First-principles data

DFT-PBEsol predicts that the (101) face of Mo-Ni compound MoNi4 (space group I4/m) (11.9 Å thick film) has a density of electronic states g(E) within roughly 0.2 eV on either side of the Fermi level of 1.026 states/eV per atom. DFT-HSE06 gives the Ta-Ru-Al compound Ta4Ru3Al (space group P4/mmm) a density of electronic states g(E) within roughly 0.2 eV on either side of the Fermi level of 0.685 states/eV per atom. TM gives iron silicide (FeSi2) (space group Fm-3m) a density of electronic states g(E) within roughly 0.2 eV on either side of the Fermi level of 0.867 states/eV per atom and a mean carrier speed at the Fermi energy of 4.165 10⁵ m/s. r2SCAN+rVV10 predicts that a 2D sheet of FeCoPI (space group Pmm2) (2 layers thick) has a density of electronic states g(E) within roughly 0.2 eV on either side of the Fermi level of 0.542 states/eV per atom. HSEsol gives a (11-20) film of KZrTe2 (about 8 Å thick (on the ordered crystal's own axes), with Rb for the outermost K) a density of electronic states g(E) within roughly 0.2 eV on either side of the Fermi level of 0.380 states/eV per atom. DFT-HSE06 predicts that the (0001) surface of Mn2Ga2Si (space group P-3m1) (5.0 Å film) (remark: doubtful) has a density of electronic states g(E) within roughly 0.2 eV on either side of the Fermi level of 0.408 states/eV per atom and a spin polarization around the Fermi energy of -28.57 %. DFT-r2SCAN gives the (100) face of Nb-Sn compound NbSn2 (space group I4/mmm) (3.6 Å thick film) a density of electronic states g(E) within roughly 0.2 eV on either side of the Fermi level of 1.189 states/eV per atom. DFT (LDA) predicts that the (11-20) face of vanadium germanide (VGe2) (space group P6222) (8.7 Å thick film) (remark: doubtful) has a density of electronic states g(E) within roughly 0.2 eV on either side of the Fermi level of 0.482 states/eV per atom. DFT-r2SCAN predicts that the (110) face of Zr-Mo-Cu compound Zr2MoCu (space group P4/mmm) (7.1 Å thick film) has a density of electronic states g(E) within roughly 0.2 eV on either side of the Fermi level of 1.007 states/eV per atom. DFT-r2SCAN gives a sheet of VSn2Se6 (space group R-3) (2 layers) (remark: not the ground state; doubtful) a density of electronic states g(E) within roughly 0.2 eV on either side of the Fermi level of 0.271 states/eV per atom. DFT-PBEsol predicts that the (10-11) face of Mg-Rh-Bi compound MgRh2Bi4 (space group R-3m) (3.9 Å thick film) has a density of electronic states g(E) within roughly 0.2 eV on either side of the Fermi level of 0.853 states/eV per atom. DFT-HSE06 gives the (001) surface of Mn6Co5Pt (space group Immm) (18.2 Å film) a density of electronic states g(E) within roughly 0.2 eV on either side of the Fermi level of 0.433 states/eV per atom, a spin polarization around the Fermi energy of -42.48 % and a maximum local spin moment of 4.036 μ_B.